Calculated properties

amorphous mixed oxide of indium, gallium and zinc in the atomic proportions 3:1:2, O atom (bonded to 2 In and 2 Zn; 3.64 Å from the defect) at an O vacancy holding two H (charge 0; as two H on metals; the missing O was bonded to 2 In, 1 Ga and 1 Zn; nearest metals In at 2.0 Å, In at 2.2 Å, Ga at 2.3 Å, Zn at 2.8 Å and Ga at 3.3 Å) | r²SCAN (remark: not checked against measurements; a learned potential made the glass; includes a lasting rearrangement of the glass; with the core hole its sign may differ) | initial-state O 1s binding-energy shift (relative to its element's mean in the defect-free film): 0.38 eV | initial-state O 1s binding-energy shift (relative to the same atom without the defect): 0.00 eV